Simulation summary

## ordered Ba0.875Ca0.125O (P-6m2, No. 187)
PBEsol+D3(BJ) results
remark: doubtful: it includes the strain energy of another functional's geometry
enthalpy of mixing ΔH_mix from the P63/mmc end members BaO and CaO: 45.91 meV/atom

## ordered Ba0.5Ca0.5O (Pmma, No. 51)
PBEsol+D3(BJ) results
remark: doubtful: it includes the strain energy of another functional's geometry
enthalpy of mixing ΔH_mix from the P63/mmc end members BaO and CaO: 179.8 meV/atom